Calculated properties

Ba-Ti-Tc-Bi compound BaTi12Tc10Bi2 (P4/mmm)
functional: DFT-r2SCAN
net moment: 0.00 μB per atom

Hf7N8 (Fm-3m)
functional: DFT-r2SCAN
net moment: 0.00 μB per atom

lanthanum copper nickel oxide (La8CuNi3O16) (C2/m)
functional: r2SCAN+U
remark: the magnetic order is undecided
net moment: 0.04 μB per atom

LiAlTeSe (Pna2_1)
functional: r2SCAN+rVV10
net moment: 0.00 μB per atom

potassium strontium chromium phosphide (KSr5Cr8P8) (Amm2)
functional: r2SCAN+rVV10
net moment: 0.00 μB per atom

ZnAlAsSe (R3m)
functional: HSE06+D3
net moment: 0.00 μB per atom

α-W2C (P-3m1)
functional: DFT-r2SCAN
net moment: 0.00 μB per atom

protactinium nickel phosphide (Pa2Ni9P) (R3m)
functional: DFT-r2SCAN
net moment: 0.00 μB per atom